Computed values

At the r2SCAN+rVV10 level, the reaction F* + HfCl4 → Cl* + HfFCl3 on amorphous SiO2 with 4.1 F per nm² (1.45 nm² cell) (remark: this method missed its lab check on barriers; an unconfirmed saddle; one patch of a glass that a learned potential made; the slab has a lower form) shows an activation energy from the adsorbed state of 0.93 eV and an E_TS relative to the separated reactants of 0.31 eV.
According to optB88-vdW//r2SCAN+rVV10, the reaction [C4H9O3P]H* + Mo(NtBu)2(NMe2)2 → [C4H9O3P]Mo(NtBu)2(NMe2)* + HNMe2 (Mo(NtBu)2(NMe2)2 = bis(tert-butylimido)bis(dimethylamido)molybdenum) at a full inhibitor layer of butylphosphonic acid (bound by BuPO3H2 + OH* → PC4H10O3* + H2O; 5.4 per nm²) on amorphous Al2O3 with 7.2×10¹⁴ OH/cm² (1.11 nm² cell) (remark: not checked against measurements; crowded by its periodic images; one patch of a glass that a learned potential made; the reference layer relaxed to a lower form; the slab has a lower form) has an activation energy from the adsorbed state of 1.14 eV.
At the rev-vdW-DF2//r2SCAN+rVV10 level, the reaction C3H7Si* → C3H7* + Si* at a full inhibitor layer of trichloro(propyl)silane (bound by Si(nPr)Cl3 → SiC3H7* + 3 Cl*; 2.0 per nm²) on bare Mo(110) surface (1.54 nm² cell) (remark: r2SCAN+rVV10 missed its lab check on layers' densities and losses; other bonds change too) shows an energy barrier of 1.82 eV.
According to RPBE//r2SCAN+rVV10, the reaction Si-H* + HfCp(NMe2)3 → Si-Hf(C5H5)(NMe2)2* + HNMe2 (ligand exchange on a hydrogen-ended surface) on Si(100)-(2×1):H, one H per surface dimer atom (1.18 nm² cell) (remark: not checked against measurements) has an activation barrier relative to the adsorbed state of 0.76 eV, an E_TS relative to separated reactants of 1.28 eV, a reverse activation barrier measured from the adsorbed final state of -0.19 eV and an overall kinetic barrier for reaction and desorption (largest cumulative climb between any state and a later one) of 1.46 eV.
At the optB88-vdW//r2SCAN+rVV10 level, the reaction SiMe3(NEt2) → SiMe3* + NEt2* (SiMe3(NEt2) = (diethylamino)trimethylsilane) on amorphous HfO2 with 6.7×10¹⁴ OH/cm² (1.19 nm² cell) (remark: r2SCAN+rVV10 missed its lab check on barriers; one patch of a glass that a learned potential made) shows an activation energy from the adsorbed state of 1.66 eV and an E_TS relative to the separated reactants of 0.47 eV.
At the r2SCAN+rVV10 level, the reaction CH3* + H* → CH4(g) (recombinative desorption) at the two atoms of the upper terrace's last dimer (Ge-CH3 and Ge-H) on otherwise H-covered Si(001)-2×1 with rebonded SB steps (4.73 nm² cell) (remark: this method missed its lab check on barriers) shows an energy barrier of 2.36 eV and a reverse activation barrier measured from the adsorbed final state of 1.42 eV.
According to RPBE//r2SCAN+rVV10, the reaction SiH2Cl* → SiHCl* + H* (decomposition of an adsorbed fragment; the group's H moves to a surface Si atom that is three or more bonds from its site, and its Si atom bonds to a surface Si atom that is two bonds from its site) at the two atoms of one dimer (Si-SiH2Cl and Si-Cl) on otherwise clean Si(001)-(2×1) with one P substituent in the nearest equivalent top site unbonded to the site (2.36 nm² cell) (remark: r2SCAN+rVV10 missed its lab check on barriers; a bare dimer is flat rather than buckled in some state; a lower path may exist; its electronic state is in doubt) has an energy barrier of 1.27 eV and an energy barrier of the reverse step of 1.50 eV.
At the RPBE//r2SCAN+rVV10 level, the reaction SiH2Cl2(g) → SiHCl2* + H* (dissociative adsorption) at the two atoms of one dimer (bare Si and bare Si) on clean Si0.75Ge0.25(001)-2×1, strained to the lattice of Si (−1.0%) (2.36 nm² cell) (remark: r2SCAN+rVV10 missed its lab check on barriers; one random arrangement of the alloy) shows an activation barrier relative to the adsorbed state of 0.32 eV, an E_TS relative to separated reactants of 0.59 eV, an energy barrier of the reverse step of 2.09 eV and an overall activation energy, largest rise from any state to a later one of 0.59 eV.
According to optB88-vdW//r2SCAN+rVV10, the reaction MoCp2H2 → C10H11Mo* + H* (by C-H scission; MoCp2H2 = bis(cyclopentadienyl)dihydridomolybdenum) on bare Cu(111) (0.88 nm² cell) (remark: r2SCAN+rVV10 missed its lab check on barriers) has an activation energy from the adsorbed state of 0.96 eV and an E_TS relative to the separated reactants of -0.26 eV.
According to r2SCAN+rVV10, the reaction Nb-O + H2O → Nb-OH + H-O of one molecule with one Nb-O bond in a-Nb2O5 (at one 2 Å bond picked as typical, with the attacked Nb bonded to 6 O, and the leaving O to 2 Nb at an angle of 163° to the bond) (remark: barely checked against measurements; a learned potential made the glass; other bonds change too; probably about 0.2 eV too low, to judge by coupled cluster on molecules; the search is unsure in glasses with a metal; includes the molecule's move from another atom, where it may react more easily; the attacked bond doesn't fully break) has an activation energy E_a from the lowest-energy pre-reaction state at the bond of 1.33 eV.
At the HSE06-D3(BJ)//r2SCAN+rVV10 level, the ligand transfer F* + SiCl3(CH3) → Cl* + SiFCl2(CH3), which hands Cl to a top Zn atom (originally bonded to 4 F and 1 O) on F-terminated wurtzite ZnO(10-10) with 11.9 F/nm² (1.34 nm² cell) (remark: r2SCAN+rVV10 missed its lab check on barriers; the surface is metastable, as it has a lower form) shows an activation barrier relative to the adsorbed state of 0.61 eV, a transition state energy with respect to the separated reactants of 0.00 eV, a reverse reaction barrier with the products still adsorbed of 0.99 eV and an overall barrier height with desorption, max(E_j − E_i) for state j after state i of 0.61 eV.
According to optB88-vdW//r2SCAN+rVV10, the reaction O-H* + Ru(acac)3 → O-Ru(acac)2* + Hacac (Ru(acac)3 = tris(acetylacetonato)ruthenium) on OH-terminated a-MoO3 (4.1 OH/nm²) as a model for molybdenum native oxide (1.46 nm² cell) (remark: r2SCAN+rVV10 missed its lab check on barriers; an electron probably moves on adsorption; from a constrained structure, not a true saddle; one patch of a glass that a learned potential made; the adsorbed molecule is an ion) has an activation energy from the adsorbed state of 0.93 eV.
According to rev-vdW-DF2//r2SCAN+rVV10, the reaction Si3H8(g) + H* → Si2H5* + SiH4(g) (exchange with a surface group; the molecule's Si atom gives one of its own H atoms to the leaving group, and takes the surface's) at a surface Ge atom on H-covered Ge(111) (1.25 nm² cell) (remark: not checked against measurements) has an activation barrier relative to the adsorbed state of 1.57 eV, an E_TS relative to separated reactants of 1.27 eV, a reverse activation barrier measured from the adsorbed final state of 1.96 eV and an overall kinetic barrier for reaction and desorption (largest cumulative climb between any state and a later one) of 1.57 eV.
At the HSE06-D3(BJ)//r2SCAN+rVV10 level, the reaction MoF6 → MoF5* + F* (opening one of the surface's Si-N bonds) on amorphous Si3N4 with 4.3 NH2 and 4.3 NH per 100 Å² of surface (1.16 nm² cell) (remark: r2SCAN+rVV10 missed its lab check on barriers; its edge-sharing tetrahedra may be unusually reactive; one patch of a glass that a learned potential made; the slab has a lower form) shows an activation energy from the adsorbed state of 0.59 eV and an E_TS relative to the separated reactants of -0.56 eV.
At the rev-vdW-DF2//r2SCAN+rVV10 level, the etch step *NiF + *F → NiF2(g) (the Ni is an adatom, and takes F from the terrace) on NiAl(110) with 4.3 F per nm² on its terrace (0.92 nm² cell) (remark: not checked against measurements; a higher saddle may lie on the way) shows a reaction barrier of -0.04 eV and a reverse reaction barrier with the products still adsorbed of -0.14 eV.
At the rev-vdW-DF2//r2SCAN+rVV10 level, the reaction B(CH3)3(g) → B(CH3)2* + CH3* (dissociative adsorption; B(CH3)2 goes to the C atom and CH3 to the Si atom) at two bonded surface atoms (bare Si and bare C) on 4H-SiC(11-20), otherwise H-terminated (1.07 nm² cell) (remark: r2SCAN+rVV10 missed its lab check on barriers) shows an activation barrier relative to the adsorbed state of 0.30 eV, an E_TS relative to separated reactants of -0.14 eV, an energy barrier of the reverse step of 1.77 eV and an overall activation energy, largest rise from any state to a later one of 0.30 eV.